DFT results

We ran r2SCAN meta-GGA on a Ga atom (bonded to 6 O; 3.02 Å from the defect) at interstitial H (charge -1; as H on metal; nearest metals Ga at 1.6 Å, Ga at 2.6 Å, In at 2.7 Å, Zn at 2.9 Å and Ga at 3.0 Å) in InGaZnO4 in the amorphous phase (remark: such values missed their lab check; a learned potential made the glass; usually not the lowest form at this charge; the sign means little, as η is near 1) and found that its C_Q (e²qQ/h) of ⁷¹Ga is 8.8 MHz and its asymmetry parameter of the nuclear quadrupole interaction is 0.92.